Computed values

monoclinic AgAu2C6Na3 in C2/m by GGA-PBEsol → B0 48 GPa
monoclinic PbSSeSn in P2/m, -1.5% uniaxial deformation along [100], cell otherwise fixed by r²SCAN (remark: without LO-TO splitting) → top zone-centre optical mode 206 cm-1
orthorhombic Cs2Li4PSb in Pmm2 by HSE → lowest Γ-point phonon frequency excluding acoustic modes (imaginary reported as negative) 27.62 cm-1
tetragonal BaHN in I4mm by DD-RSH-CAM → calculated min. direct gap 3.531 eV
Ba2AgAuAs2 in P-6m2 by r²SCAN → unit cell dimension a 4.598 Å, cell length c 9.072 Å, mass per unit volume 7.290 g/cc, average nearest-neighbor distance 2.933 Å
SrBiBS4 in C2/m by PET-MAD-S 1.6 (machine-learned potential) → ΔHf -1.09 eV/atom
monoclinic AsBiLa3Sb in C2/c by GAM → volume 35.7 Å^3/atom
zincblende indium(III) antimonide in F-43m, uniaxially strained by -2% along [110] by PET-OMAD-S+D3(BJ) (machine-learned potential) → lowest Γ-point phonon frequency excluding acoustic modes (imaginary reported as negative) 184.4 cm-1, directionally averaged lattice thermal conductivity κL at 300 K 11.69 W/m-K, lattice thermal conductivity (κxx + κyy + κzz)/3 at 300 K with one isotope per element 11.76 W/m-K [experiment: unstrained InSb (F-43m): thermal conductivity 16 W/(m K) (300 K, lattice part)]
orthorhombic CuO2SSi in Pmc2_1, at 2 GPa by rVV10 → lowest Γ-point phonon frequency excluding acoustic modes (imaginary reported as negative) 66.10 cm-1
trigonal Ba2SrZn2 in P-3m1 by r²SCAN → (ρλ)_c 16.33 10⁻¹⁶ Ω m²
chalcopyrite CdGeAs2 in I-42d, -1.5% uniaxial strain along [110] by r²SCAN → lowest Γ-point phonon frequency excluding acoustic modes (imaginary reported as negative) 46.12 cm-1
rhombohedral Ga2N5Sc2Y in R-3m by r²SCAN+D3(BJ) → me* 0.43 m₀
orthorhombic AgCuO in Cmcm by GGA-PBEsol → volume 13.3 Å^3/atom
Cd4SnS3Se2 in Imm2 by GGA-PBEsol → elastic Debye temperature θD 271.4 K
orthorhombic CoNiRuW in Pmmm by r²SCAN → unit cell dimension a 3.636 Å, unit cell dimension b 3.681 Å, cell length c 3.733 Å, mass per unit volume 13.38 g/cc, average nearest-neighbor distance 2.587 Å, minimum distance from Ni to its nearest neighbors 2.587 Å
orthorhombic Cu2SnTe3 in Imm2, biaxial ε∥ = +2%, (010) plane by HSE (remark: doubtful) → calculated energy gap 0.24 eV
hexagonal boron phosphide in P6_3/mmc by GFN1-xTB (tight binding) (remark: doubtful: it relaxed to a cell whose proportions differ from the given one's by over 8%) → near-Fermi-level density of states (DOS, window half-width ≈ 0.2 eV) 0.459 states/eV per atom, mean Fermi velocity ⟨vF⟩ 8.634 10⁵ m/s, ΔE relative to the ZB phase 1081 meV atom⁻¹
PtNiGeSi in Pmn21 by r²SCAN → near-Fermi-level density of states (DOS, window half-width ≈ 0.2 eV) 0.276 states/eV per atom
tetragonal CuFr5O2S in P4/mmm by r²SCAN → lowest Γ-point phonon frequency excluding acoustic modes (imaginary reported as negative) 17.13 cm-1
hexagonal SiSn2Ti3Zr3 in P-62m by r²SCAN+SOC → volume 19.8 Å^3/atom
rhombohedral HgPb6Se3Te4 in R3m by HSE → calculated energy gap 0.74 eV
rhombohedral AuBiS2 in R-3m by GGA-PBEsol → lowest Γ-point phonon frequency excluding acoustic modes (imaginary reported as negative) 42.89 cm-1, mean electronic dielectric constant ε∞ 9.936, polarization-averaged long-wavelength refractive index 3.152
GaCl2Br in C2/m, at 6 GPa by r²SCAN+D3(BJ) → volume 23.5 Å^3/atom
Cs2KInBr4 in P2/m, at 3 GPa by r²SCAN → mean electronic dielectric constant ε∞ 3.276, polarization-averaged long-wavelength refractive index 1.810